alpha-quartz silicon(IV) oxide (P3_221), complex of an O monovacancy and an O monovacancy, spin magnetic moments of 1 and 0 μB in charge states +1 and 0, respectively, metastable in charge state 0
functional: hybrid DFT (HSE06)
remark: one charge is never the lowest (negative U)
charge-state transition level (1+/0) referenced to the VBM: 5.19 eV
charge-state transition level (1+/0) under the CBM: 2.63 eV

hcp Ru (11-21)[1-100] symmetric tilt grain boundary containing Ge, solute coverage of one atom per 0.84 nm²
functional: DFT (r2SCAN)
remark: not checked against measurements; the host has moments that may be an artifact
E(solute at its as-cleaved free-surface site) − E(solute on a substitutional site in bulk Ru): -2.53 eV

Os2Al3 (I4/mmm), self-supporting film (orientation (110), thickness 0.22 nm), 1-atomic-layer slab, [1-1-1] transport direction, 300 K
functional: DFT (r2SCAN)
remark: not checked against measurements; magnetic here, unlike the bulk, perhaps spuriously
ballistic conductance per unit width: 2.06 G₀/nm
area-specific ballistic conductance G_bal/A: 0.725 ×10¹⁵ S/m²
ratio of ballistic conductance per cross-sectional area to that of the bulk: 2.42
conductivity relative to bulk at the same constant relaxation time: 3.31
percentage of ballistic conductance carried by majority-spin electrons: 58 %

carbon (Fd-3m), substitutional Ag, charge +1, spin 1, about C3v symmetry, nucleus: C with 4 C at 1.48 to 1.56 Å, 1.48 Å from the atom with the most spin, mean of 6 alike
functional: r2SCAN on HSE06 geometries
N↑ − N↓ in the atom's Voronoi cell: 0.005 electrons

fcc Cu Σ11 (332)[1-10] symmetric tilt grain boundary containing Zn solute, solute coverage of one atom per 1.20 nm²
functional: DFT (r2SCAN)
remark: only its sign was checked against measurements
Rice-Wang change in work of separation per solute atom, solute left in its as-cleaved position (negative if embrittling): -0.12 eV
segregation-induced change in ideal work of fracture per unit area, solute staying at its as-cleaved site: -0.02 J m-2

interstitial Si near the interface of Si4O5N2 on Si(001), 1.6 Å into the Si from interface 1, bonded to 1 N + 1 O + 1 Si at charge +2, bonded to 2 Si at charge -1
functional: TASK
remark: one site in one model; one charge is only metastable; the defect moves or rebonds away from this site; the same calculation in HSE06 missed its lab check
(+1/0) charge transition level above the Si VBM: -1.22 eV

clean InN(0001)-2×2 with In adatoms, neutral Sb atom on N's site, 1.30 nm² cell
functional: r2SCAN+rVV10
remark: includes a rearrangement of the surface
mean length of the Sb atom's bonds to the host in the fourth atomic layer: 2.75 Å

a shorted capacitor of wurtzite AlN (0001) between Ru(0001) electrodes, 8 cation planes thick, hcp Ru strained to fit the film, abrupt single-domain model, with 1 N added for each outermost cation at its top interface
functional: LDA on r2SCAN+rVV10 geometries
remark: not checked against measurements; such voltages were far off in lab checks, mostly with the wrong sign
top-minus-bottom electron barrier asymmetry at D = 0, expressed as a voltage: 0.09 V

CoCl2(10-14), reaction Co(NMe2)2* → Co vacancy + Co(NMe2)2(g) at a top Co atom (originally bonded to 5 Cl), 1.49 nm² cell
functional: RPBE//r2SCAN+rVV10
remark: not checked against measurements; its electronic state is in doubt
energy to desorb the etch product: 0.69 eV

In-Ga-Zn oxide (amorphous, 3:1:1 metal atomic ratio), In atom (bonded to 5 O; 3.77 Å from the defect) at an O vacancy with one H 2.1 Å away (charge -1; as H on metal; the missing O was bonded to 1 In and 3 Zn; the metals nearest to the vacant site are Zn at 1.6 Å, Zn at 1.9 Å, In at 2.0 Å, Zn at 2.7 Å and Zn at 3.3 Å)
functional: HSE06 on r2SCAN geometries
remark: such values missed their lab check, which had only other elements; a learned potential made the glass; it may ionize in a larger cell; metals trap two of the electrons, and in HSE06 such forms are almost never as stable as charge +1
¹¹⁵In quadrupolar coupling constant C_Q: 230 MHz

α-aluminum(III) oxide, complex of La at the Al position and Y at the Al position, charge state -1, total spin 1/2, approximate point group C1
functional: r2SCAN on HSE06 geometries
integrated spin density summed over all Al sites: 0.09 electrons
integrated spin density summed over all La sites: 0.24 electrons
integrated spin density summed over all O sites: 0.37 electrons
integrated spin density summed over all Y sites: 0.30 electrons

GaAs(110) with coadsorbed OH and H, one on each first-layer Ga and As atom, respectively, Si atom (in Cl5Si2; bonded to 3 Cl and Si) of the adsorbed product of the step O-H* + Si2Cl6 → O-Si(SiCl3)Cl2* + HCl (SiCl3 = trichlorosilyl), 0.74 nm⁻² coverage
functional: r2SCAN on r2SCAN+rVV10 geometries
remark: the surface is metastable, as it has a lower form; the product may have lower forms
ground-state QTAIM charge of Si: 1.96 e
Bader charge on Si in the core-hole state, including the charge of the hole: 1.35 e
Bader electrons gained by the adsorbate upon core-hole creation (overestimates the charge transfer): 0.11

In-Ga-Zn oxide (amorphous, 2:1:3 metal atomic ratio), O atom (neighbours Ga at 1.90 Å (which has 4 O), Zn at 1.91 Å (4 O), In at 2.08 Å (5 O); 3.68 Å from the defect) at interstitial H (charge -1; as H on metal; nearest metals Zn at 1.7 Å, Ga at 1.8 Å, In at 2.6 Å, Ga at 3.0 Å and Zn at 3.0 Å)
functional: LAK ΔSCF on r2SCAN geometries
remark: not checked against measurements; a learned potential made the glass; usually not the lowest form at this charge; without the cell's charged background, about 0.2 eV higher per unit of positive charge
XPS chemical shift ΔE_b of the O 1s level relative to its mean in the defect-free film: -0.25 eV

antipolar orthorhombic Pbca HfO2 with a magnesium cation fraction of 6.25% and a compensating oxygen-vacancy concentration of 3.12% of O sites, in-plane lattice fixed to the polar phase's (001) plane at -2% biaxial strain, most stable orientation of this phase, one Hf30Mg2O62 special quasirandom structure
functional: DFT (LDA)
remark: not checked against measurements
calculated band gap E_g (counting any defect levels): 3.98 eV

dissociation of adsorbed cyclo[CCHCHCHCH] into adsorbed cyclo[CCCHCHCH] and adsorbed H on the Al/Cu-terminated η2-CuAl(001) slab (axis convention b < c < a)
functional: RPBE//rev-vdW-DF2
remark: not checked against measurements
reaction energy with each species adsorbed separately: 0.50 eV

(001) MgO/ZnO superlattice in the rock-salt structure, 2/1 stacking of cation planes, stress-free, space group I4/mmm, pseudocubic axes a ≤ b, single domain, 0 K, fixed strain
functional: DFT-PBEsol
remark: not checked against measurements; r2SCAN+rVV10 misses the rise in permittivity seen in real (Be,Mg)O films
out-of-plane ε_r between E = ±1 MV/cm: 13.3
induced polarization perpendicular to the layers at E = 1 MV/cm: 1.09 μC/cm²
stored energy density U at 1 MV/cm along the stacking direction: 0.55 J/cm³

Si adatoms on the ferromagnetic Ni(111) face, Si at 2.1 at./nm², strongest binding site
functional: rev-vdW-DF2
Si height above the topmost atoms of the clean surface: 1.69 Å
Si–Ni NN distance: 2.22 Å
Bader charge on Si: 0.57 e
change in slab magnetic moment Δμ: -1.4 μB

MgO (Fm-3m), He migration by the interstitial mechanism, path: the lowest for long-range travel, charge 0
functional: DFT (r2SCAN)
remark: not checked against measurements
lowest eigenvalue of the saddle-point elastic dipole tensor relative to the orientation-averaged ground state (positive for lattice expansion): -5.9 eV
middle eigenvalue of ΔP = P_saddle − ⟨P_ground state⟩, with ⟨ ⟩ the average over orientations (positive for lattice expansion): 4.1 eV
max. principal value of the migration dipole tensor, transition state minus orientational average of the ground state (> 0 for expansion): 11.9 eV

β-ZrF4(100) with one ZrF4 adunit, ligand transfer F* + HI → I* + HF, which hands I to the added Zr atom (originally bonded to 6 F), 1.54 nm^2 surface supercell
functional: RPBE//r2SCAN+rVV10
remark: r2SCAN+rVV10 missed its lab check on barriers
barrier height measured from the adsorbed state: 0.43 eV
E_TS relative to the separated reactants: 0.54 eV
reverse reaction barrier with the products still adsorbed: 0.16 eV
overall activation energy with desorption included, taken as the largest climb from any state to a later one: 0.55 eV

clean m-HfO2(001), surface Hf atom (bonded to 6 O, and to N of the adsorbate; 1.1 Å below the adsorbate-free surface's top heavy atom) beside reacted SiMe3(NHSiMe3) (split into C3H10NSi (on Hf) and C3H9Si (on O)), 0.95 nm⁻² coverage
functional: HSE06 ΔSCF on r2SCAN+rVV10 geometries
remark: its lab check passed, but had no case like this; the surface is metastable, as it has a lower form; its calibration, in a metal, may not carry over; other products may be lower; less sure for a transition metal in a compound
Hf 4f7/2 BE (vs. E_vac of the adsorbate-free surface, one-point calibration to experiment): 21.90 eV

rhombohedral lanthanum aluminium oxide (R-3c), Ru interstitial
functional: r2SCAN with HSE06 band edges
remark: a lower state may be missing; less sure for a partly filled d or f shell; r2SCAN misplaces the host's 4f levels; a charge may not be stable; an unsure finite-size correction; the carriers may be the host's own; the host's gap may be too narrow
charge-state transition level (6+/5+) referenced to the VBM: 0.25 eV
charge-state transition level (6+/5+) under the CBM: 5.06 eV

interstitial H near the interface of Al2SiO5 on GaN(0001), 1.8 Å into the amorphous Al2SiO5 from interface 1, the Ga face, (0001), of GaN against Al2SiO5, bonded to 1 O at charge +1, bonded to 1 Si at charge -1
functional: hybrid DFT (HSE06)
remark: one site in one model; a metastable level; includes a wider rearrangement of the stack; the H stays a proton, with its electrons on the stack's own atoms; not converged with the cell's size; this method missed its lab check; includes rebonding
configuration coordinate displacement ΔQ for the 0/-1 transition: 15.2 amu^½ Å

reaction Si(CH3)3(N(C(CH3)(NCH3))(CH3))* → Me-amd* + Si(CH3)3* on Co(0001), Me-amd: N,N'-dimethylacetamidinate
functional: RPBE//rev-vdW-DF2
E_TS relative to the gas-phase reactant: 2.32 eV

fcc Al Σ3(111)[1-10] symmetric tilt GB (coherent twin) with H solute, 1.21 solute atoms/nm²
functional: DFT (r2SCAN)
remark: this method missed its lab check; the solute's site lies off the boundary plane
lowest segregation energy E_seg,min with respect to the most stable solute site in bulk Al (negative if bound): -0.03 eV

fluorinated monoclinic ZrO2(001), with 7.5 bridging F per nm², etch step HCl(g) → Cl (on 1 Zr) + H (on 1 O) (HCl splitting its H-Cl bond, starting over Zr and O), supercell cross-section 1.07 nm²
functional: r2SCAN+rVV10
ZPE correction to E_ads (before reaction): 0.05 eV
ΔZPE of reaction, from isolated reactants to product: 0.14 eV

amorphous-phase In2O3, O atom (bonded to 4 In at 2.10 to 2.46 Å), melt-quench model no. 7, without defects
functional: LAK on r2SCAN geometries
remark: such values missed their lab check; a learned potential made the glass
oxygen-17 quadrupolar coupling C_Q: -2.53 MHz

SiO2 film on (1-100)-oriented 4H-SiC, added C atom (bonded to 1 O at 1.12 Å; 3.5 Å into the amorphous SiO2 from the interface) at interstitial C (charge +1; spin moment 1 μB; 3.5 Å into the amorphous SiO2 from the interface) in a stack
functional: hybrid DFT (HSE06)
remark: one small model of the interface; atoms move off their sites
q_C (IAO, ground state): 0.23 e

wurtzite beryllium monoxide (P6_3mc), As at the O position, neutral charge state with 1 unpaired electron
functional: DFT-PBEsol
remark: its small supercell probably lowers the symmetry; from a small supercell, whose images affect the defect strongly
d_NN(As–Be): 1.97 Å
2nd shortest As-Be interatomic distance around As: 2.00 Å
As–Be distance (3rd nearest Be atom): 2.03 Å
4th shortest As–Be interatomic distance: 2.03 Å

the aqueous cleavage of the In-O bond of [In(OH)3-OSi(OH)3]⁻ (a cluster model of a silicate of In) by H3PO4, 3 further explicit waters, etchant at 1 mol/L, a path on which the metal first binds the new group
functional: r2SCAN-D4/SMD//B3LYP-D4
remark: this method missed its lab check; a structure keeps a stray imaginary mode; the metal has fewer neighbors than in many solids, so may react far more easily than its film; the metal may hold too few waters; ωB97M-V's barriers on metals are below measured ones; forms with a further bridge, which can be much lower, were left out
ΔG‡ at 25 °C (maximum rise in G from the reactants or any prior minimum): 38.0 kJ mol⁻¹

reaction SiH4* → SiH3* + H* on Si-terminated tetragonal MoSi2(112) precovered with 3.6 (Cp) per nm², cell cross-section 1.65 nm^2
functional: RPBE//rev-vdW-DF2
remark: the barrier may be too high, as the path starts above the reactants' lowest state; the layer rearranges into a higher form than its reference, and a lower one may exist; the search may have missed a lower arrangement of the layer
E_TS relative to the gas-phase reactant: 1.61 eV

TiAlN2 (I41/amd), Os migration by the interstitial mechanism, an ordered alloy
functional: PBEsol on r2SCAN geometries
remark: not checked against measurements
E_m along [100]: 1.88 eV
migration barrier in all three dimensions: 1.93 eV
highest saddle-point energy along the Os diffusion path relative to bulk Os: 12.28 eV

a-InGaO (In:Ga = 1:1), O atom (bonded to 2 In and 1 Ga; 2.68 Å from the defect) at an O vacancy holding one H (charge -1; as H on metal; the missing O was bonded to 1 In and 2 Ga; nearest metals Ga at 1.7 Å, In at 2.0 Å, Ga at 3.0 Å, Ga at 3.5 Å and Ga at 3.5 Å)
functional: LAK on r2SCAN geometries
remark: such values missed their lab check; a learned potential made the glass; it may ionize in a larger cell; metals trap two of the electrons, and in HSE06 such forms are almost never as stable as charge +1; includes a lasting rearrangement of the glass
oxygen-17 quadrupolar coupling C_Q: 4.38 MHz